Simulation summary

formula; space group; system; method; result
SiBN2H; P21, no. 4; -; DFT-r2SCAN; net spin moment 0.00 μB/atom
Cs3TaSnSb4; P21; -; DFT-HSE06; theoretical minimum direct energy gap 1.08 eV
NaMgP; P4/nmm, no. 129; -; DFT-PBE; net spin moment 0.00 μB/atom
Rb3Pd2Au5; Cmmm, no. 65; -; DFT-r2SCAN; atomic volume 26.7 A^3/atom
K3I5; P4/mmm, no. 123; -; r²SCAN+rVV10; net spin moment 0.00 μB/atom
CuMnBr4; P-42c, no. 112; -; r²SCAN+rVV10; "maximum spin polarization of the current over all directions 0.0 %; largest altermagnetic splitting between spin-up and spin-down bands 0.00 eV; mean altermagnetic spin-splitting energy ⟨ΔE⟩ 0.000 eV; stabilization energy of the best altermagnetic state over the best non-altermagnetic state -4.4 meV per magnetic atom"
VSCl; I41md; -; DFT-r2SCAN; "density 3.26 g/cm3; energy relative to competing phases 47 meV/atom; E_coh 4.34 eV atom⁻¹"
BiAcTe; I4/mmm, no. 139; -; DFT-PBE; atomic volume 35.8 A^3/atom
Na2Au2Sn; Fdd2, no. 43; -; DFT-r2SCAN; "density 7.63 g/cm3; E_coh 2.81 eV atom⁻¹; DOS at EF 0.09 per eV per atom"
CsLu3O5; Pmmm, no. 47; -; r²SCAN+rVV10; atomic volume 16.5 A^3/atom
ScAlO3; R-3c, no. 167; -; DFT-PBE; net spin moment 0.00 μB/atom
HTeOF5; P21, no. 4; -; r²SCAN+D4; crystal lattice energy 60.7 kJ/mol
K2PtZn; P-3m1, no. 164; -; DFT-r2SCAN; theoretical band gap Eg 0.00 eV
Na2ZnH4; Fddd, no. 70; -; DFT-r2SCAN; "shear modulus G 13 GPa; Young's modulus 33 GPa"
Cu4Mn7O16; C2221, no. 20; -; DFT-r2SCAN; "density 5.38 g/cm3; energy relative to competing phases 4 meV/atom; E_coh 4.78 eV atom⁻¹"
PaCBr; Pmmn; -; r²SCAN+rVV10; theoretical minimum direct energy gap 1.69 eV
NaClO4; I-4, no. 82; -; DFT-PBE; net spin moment 0.00 μB/atom
Fe2AlB2 MAB phase; -; double counting: fixed, kelvin: 600; PBEsol+DMFT at 600 K with a fixed double counting; "magnetic-ion contribution to the states at the poorer edge of the DMFT gap (0 if there is no gap or a wide band sets it) 0.0 %; DMFT lasting moment m averaged over the Fe sites 0.7 μB"
GdTiSbO6; P312; -; DFT-r2SCAN; atomic volume 12.8 A^3/atom
TiSnF8; Pc, no. 7; -; r²SCAN+rVV10; formation energy per atom -3.12 eV atom⁻¹
ordered Rb0.25K0.75Cl; Pm-3m, no. 221; -; r²SCAN+rVV10; formation energy per atom -2.28 eV atom⁻¹
LaMgAlTe4; I222; -; DFT-r2SCAN; "density 5.12 g/cm3; E_coh 3.73 eV atom⁻¹"
K2NiSe2; Ibam; -; DFT-r2SCAN; "maximum magnetic moment on an individual atom 1.32 μB; magnetic polarization J 0.00 T"
Sc3BC4; Immm, no. 71; -; DFT-r2SCAN; net spin moment 0.00 μB/atom
LaYS3; Cmcm; -; r²SCAN+rVV10; net spin moment 0.00 μB/atom
NaMnH3; Pm-3m, no. 221; -; DFT-r2SCAN; "maximum magnetic moment on an individual atom 3.22 μB; magnetic polarization J 0.97 T; Fermi-level spin polarization magnitude 53 %; E(lowest non-FM order) − E(FM) 40 meV per magnetic atom"
CoTiO2(OH)3; P1, no. 1; -; r²SCAN+rVV10; "density 3.69 g/cm3; energy relative to competing phases 60 meV/atom; E_coh 4.91 eV atom⁻¹"
RbAcSiSe4; P21, no. 4; -; r²SCAN+rVV10; theoretical minimum direct energy gap 2.76 eV
B2SO6; I-42d, no. 122; -; DFT-PBE; atomic volume 10.3 A^3/atom
Sr4TiRu3O12; P21/c; -; DFT-r2SCAN; theoretical band gap Eg 0.00 eV
rhombohedral VI3; -; -; r²SCAN+rVV10; atomic volume 34.3 A^3/atom
MnCuAs; Pnma, no. 62; -; DFT-PBE; atomic volume 14.8 A^3/atom